First-principles data

At the r2SCAN level, a free-standing 2D crystal of Bi2Sb2SeSTe4 shows a mixing energy relative to isostructural BiSbSeTe2 and BiSbSTe2 sheets of 0.314 meV/atom.
At the HSEsol level, a free-standing 2D crystal of Bi4Sb4Se3STe8 (remark: doubtful: it includes the strain energy of another functional's geometry) shows a mixing energy relative to isostructural BiSbSeTe2 and BiSbSTe2 sheets of -0.069 meV/atom.